Q: What does r²SCAN+rVV10 give for the reaction [C2H3O2]* + Ru(tmm)(CO)3 → [C2H3O2]Ru(tmm)(CO)2* + CO (Ru(tmm)(CO)3 = tricarbonyl(trimethylenemethane)ruthenium) at a full inhibitor layer of acetic acid (bound by AcOH + OH* → C2H3O2* + H2O; 3.4 per nm²) on a-SiO2 with an OH site density of 4.1 sites/nm² (1.45 nm² cell) (remark: an unconfirmed saddle; one patch of a glass that a learned potential made; the slab has a lower form)?
A: The length of the reacting Ru–O bond in the transition-state structure is 2.63 Å and the length of the reacting Ru–C bond in the transition-state structure is 2.78 Å.

Task: estimate the r²SCAN+rVV10 result for the reaction Ru(tmm)(CO)3 → Ru(tmm)(CO)2* + CO (Ru(tmm)(CO)3 = tricarbonyl(trimethylenemethane)ruthenium) at a full inhibitor layer of bis(dimethylamino)dimethylsilane (bound by SiMe2(NMe2)2 + H* → SiC4H12N* + C2H7N; 2.0 per nm²), less one molecule per cell, on β-Si3N4(0001) with 6.0 OH and 6.0 NH per nm² (1.50 nm² cell) (remark: the reference layer relaxed to a lower form; the slab has a lower form).
Answer: length of the reacting Ru–O bond in the transition-state structure 2.67 Å and length of the reacting Ru–C bond in the transition-state structure 2.76 Å

Q: What does r²SCAN+rVV10 give for the reaction RuO4 → RuO3* + O* at a full inhibitor layer of ethanol (bound by EtOH → C2H5O* + ½ H2; 5.7 per nm²), less one molecule per cell, on clean ruthenium (0001) surface (1.57 nm² cell) (remark: an unconfirmed saddle; other bonds change too; the inhibitors move aside, over an unknown barrier)?
A: The shorter of the two reacting Ru-O distances at the TS is 1.98 Å, the TS Ru···O distance, longer reacting contact is 2.28 Å and the reacting Ru-Ru distance at the TS is 2.49 Å.